First-principles data

ωB97M-V/SMD//B3LYP-D4 with 12 explicit outer waters plus a DLPNO-CCSD(T) correction found without them run on the aqueous equilibrium C4H7NO4 ⇌ C4H6NO4⁻ + H⁺, ligand, in any protonation state: L-aspartate (remark: the method's mean absolute error on like measurements is 1.0 log units) finished: acid dissociation exponent at 25 °C = 4.4
ωB97M-V/C-PCM//B3LYP-D4 run on the aqueous cleavage of the Si-Si bond of Si(OH)3-SiH3 (a cluster model of silicon) by water (helped by H3PO4), 3 further explicit waters, etchant at 1 mol/L, associative path (remark: this method missed its lab check; in ωB97M-V/SMD it lies below a neighboring minimum, so is no barrier from that side) finished: first transition-state free energy referenced to the reactants at infinite separation (silicon–oxygen bond formation, 25 °C) = 67.8 kJ/mol
HSE run on N interstitial within a freestanding 2H-MoS2 monolayer (remark: the same atoms are lower as another defect; not checked against measurements) finished: E_form (neutral, from N2 gas) = 4.26 eV
PBEsol + Boltzmann transport with a constant mean free path run on orthorhombic YZn3 (Pnma, orthorhombic), after r2SCAN structural relaxation, unit cell with b < a < c (remark: the same calculation in r2SCAN missed its lab check) finished: apparent carrier conc. n_Hall at 295 K (from magnitude of avg. R_H) = 1.89 ×10²² cm⁻³, Hall mobility μ_H at 295 K per nanometer of mean free path = 1.89 cm² V⁻¹ s⁻¹
HISS + transition-state theory with a kT/h prefactor run on near-interface V_O in a HfO2/SiO2/Si(001) heterostructure, 0.8 Å into the amorphous SiO2 from interface 3, the second interface of SiO2 with HfO2, total charge +1, reaction: H in the O vacancy → the vacancy + H on a nearby anion (remark: one path at one site in one model; the products have a lower arrangement; not checked against measurements) finished: common logarithm of the zero-point-corrected back-reaction rate in s⁻¹ at 125 °C = 9.7, common logarithm of the zero-point-corrected back-reaction rate in s⁻¹ at 400 °C = 11.2
r2SCAN ΔSCF on r2SCAN+rVV10 geometries run on clean TiN(100), Si atom (bonded to O and 3 C) of intact adsorbed SiMe3(OMe), coverage = 0.86/nm2 (remark: not checked against measurements) finished: initial-state part of the Si 2p3/2 shift (relative to Si bonded to O and 3 C in gaseous SiMe3(OMe), after adding the adsorbate-free surface's work function) = 1.01 eV
HSE06 + Boltzmann transport with a constant mean free path run on tetragonal YNi2P2 (I4/mmm, tetragonal), after r2SCAN structural relaxation (remark: the same calculation in r2SCAN missed its lab check) finished: ordinary Hall coefficient for B ∥ a and ω_cτ ≪ 1 at 295 K (R_H < 0 for electrons) = 2.66 ×10⁻¹⁰ m³/C, ordinary Hall coefficient R_0 in the low-field limit (T = 295 K, H ∥ c, negative for electrons) = 2.99 ×10⁻¹⁰ m³/C, ordinary ⟨R_H⟩ (295 K, B → 0, orientation average) = 2.77 ×10⁻¹⁰ m³/C
B3LYP-D4/C-PCM run on Si(SiH3)3-OH(aq), initial state, bond at the dash not yet attacked finished: Si–O_LG distance (LG: leaving group) = 1.682 angstrom